Calculated properties

PbBrCl (P4/nmm)
functional: DFT-PBE
electron effective mass: 0.49 mₑ